Simulation summary

Formula & Space group & Functional & Remark & Result \\
\hline
sulvanite-type copper vanadium telluride & P-43m, no. 215 & r2SCAN+rVV10 & - & volume 25.1 Å³/atom \\
LaAg2 & Imma, no. 74 & DFT-r2SCAN & - & shear modulus 15 GPa; Young's modulus 41 GPa \\
RbGe3NbO9(10-10) slab & P-6c2, no. 188 & DFT-r2SCAN & - & surface energy 1.35 J/m2 \\
Pu2BeSi3(111) slab & Fmmm, no. 69 & DFT-r2SCAN & on (111), next to Be, Pu and Si & energy of H2's fragments side by side in r2SCAN -0.91 eV \\